Within DD-RSH-CAM, a carbon dopant on a selenium site in 2H-WSe$_2$ is found to have a transition level above valence band (0/-1) of 0.84 eV and a transition level below conduction band (0/-1) of 0.67 eV. Within r2SCAN, a chromium dopant on a hafnium site in monoclinic HfO$_2$ (P2$_1$/c) (overall spin moment 2 μB when the defect charge is +2, 1 μB when it is +1) (remark: the same atoms are lower as another defect; the spin is unsure; one charge would lose its carrier to a band; the host itself traps this carrier about as well; this method missed its lab check) is found to have a transition level above valence band (+2/+1) of -0.24 eV and a transition level below conduction band (+2/+1) of 4.83 eV. Within HSE06, the vacancy–hydrogen complex (V$_{O}$–H$_{i}$) in zircon (ZrSiO$_4$) (ground-state configuration in each charge state) (remark: not checked against measurements) is found to have a transition level above valence band (-2/-3) of 6.18 eV, a pressure coefficient of the transition level's height above the valence band (-2/-3) of 22 meV/GPa and a pressure coefficient of the transition level's depth below the conduction band (-2/-3) of 5 meV/GPa. C substitutional at the S site of freestanding single-layer 1T-SnS$_2$ was studied in r2SCAN+rVV10 (remark: the same atoms are lower as another defect; such values missed their lab check), where its transition level above valence band (+1/0) equals 1.17 eV, its transition level below conduction band (+1/0) equals 0.78 eV and its transition level relative to the vacuum level (+1/0) equals -5.94 eV. An arsenic dopant on a cadmium site in greenockite (CdS) was studied in r2SCAN+rVV10 with HSE06 band edges (remark: a charge may not be stable; an unsure finite-size correction), where its transition level above valence band (+3/+2) equals 0.08 eV and its transition level below conduction band (+3/+2) equals 2.15 eV. Within r2SCAN+rVV10, Sb_S in free-standing monolayer 2H-MoS$_2$ (remark: such values missed their lab check) is found to have a transition level above valence band (+1/0) of -0.17 eV, a transition level below conduction band (+1/0) of 1.94 eV, a transition level relative to the vacuum level (+1/0) of -6.33 eV, a transition level above valence band (0/-1) of 0.74 eV, a transition level below conduction band (0/-1) of 1.03 eV and a transition level relative to the vacuum level (0/-1) of -5.42 eV. Si_S in free-standing monolayer 2H-WS$_2$ was studied in r2SCAN+rVV10 (remark: such values missed their lab check), where its transition level above valence band (+1/0) equals -0.24 eV, its transition level below conduction band (+1/0) equals 2.21 eV, its transition level relative to the vacuum level (+1/0) equals -6.19 eV, its transition level above valence band (0/-1) equals 0.74 eV, its transition level below conduction band (0/-1) equals 1.23 eV and its transition level relative to the vacuum level (0/-1) equals -5.21 eV. A zinc dopant on a gallium site in GaN (overall spin moment 1 μB when the defect charge is 0, 0 μB when it is -1) was studied in DD-r2SCAN, where its transition level above valence band (0/-1) equals 0.59 eV and its transition level below conduction band (0/-1) equals 3.10 eV. Experiment gives GaN (P63mc) a defect level above the valence band of 1.02 eV (for Zn, acceptor, one of five Zn levels) and a defect level above the valence band of 1.72 eV (for Zn, acceptor, one of four Zn-related levels). Tc on Ga's site in beta-Ga2O3 (C2/m) (on the Ga site with 6 O neighbours at a mean 2.00 Å, net spin 3 μB at charge +1 and 2 μB at charge 0) was studied in HISS (remark: this method missed its lab check), where its transition level above valence band (+1/0) equals 4.03 eV and its transition level below conduction band (+1/0) equals 1.36 eV. Interstitial Co in monoclinic ZrO2 (P21/c) was studied in DD-RSH-CAM (remark: a lower state may be missing; less sure for a partly filled d or f shell; this method missed its lab check), where its transition level above valence band (+3/+2) equals 1.44 eV, its transition level below conduction band (+3/+2) equals 4.84 eV, its transition level above valence band (+2/+1) equals 4.39 eV and its transition level below conduction band (+2/+1) equals 1.90 eV. Within HSE06 on r2SCAN geometries, interstitially incorporated Cu in amorphous Ge$_2$As$_3$Se$_5$ (average of the lowest-energy sites of the cells) (remark: not checked against measurements; a learned potential made the glass; the guest binds to a flaw of the glass in some cells; charge or spin leaves the guest in some cells; inside a band) is found to have a transition level above valence band (+2/+1) of -0.05 eV. A vacancy of Ga next to interstitial H in InGaZnO4 (P2/m) (with its cations ordered, net spin 1 μB at charge +1 and 0 μB at charge 0) was studied in DD-r2SCAN (remark: one charge is never the lowest (negative U)), where its transition level above valence band (+1/0) equals 2.00 eV and its transition level below conduction band (+1/0) equals 2.09 eV. Within r2SCAN, interstitial O in MgO (Fm-3m) (in its lowest form at each charge) (remark: not checked against measurements) is found to have a transition level above valence band (0/-2) of 4.14 eV, a pressure coefficient of the transition level's height above the valence band (0/-2) of 46 meV/GPa and a pressure coefficient of the transition level's depth below the conduction band (0/-2) of 15 meV/GPa. Within r2SCAN+rVV10+SOC, P on Se's site in free-standing monolayer 1T-SnSe2 (remark: the same atoms are lower as another defect; one charge is never the lowest in HSE06 (negative U); such values missed their lab check) is found to have a transition level above valence band (+1/0) of 0.58 eV, a transition level below conduction band (+1/0) of 0.50 eV and a transition level relative to the vacuum level (+1/0) of -5.71 eV. Interstitial C in cristobalite-like GeSe2 (I-42d) was studied in DD-RSH-CAM (remark: a lower state may be missing; this method missed its lab check), where its transition level above valence band (+2/0) equals 0.66 eV, its transition level below conduction band (+2/0) equals 2.22 eV, its transition level above valence band (0/-1) equals 2.18 eV, its transition level below conduction band (0/-1) equals 0.70 eV, its transition level above valence band (-1/-2) equals 2.48 eV and its transition level below conduction band (-1/-2) equals 0.40 eV. The titanium interstitial in In$_3$AlAs$_4$ (P-43m) (atomically ordered alloy) was studied in r2SCAN+rVV10 with HSE06 band edges (remark: a lower state may be missing; spin-orbit coupling matters here, and is left out; less sure for a partly filled d or f shell; a charge may not be stable; an unsure finite-size correction), where its transition level above valence band (+4/+3) equals 0.13 eV and its transition level below conduction band (+4/+3) equals 0.91 eV.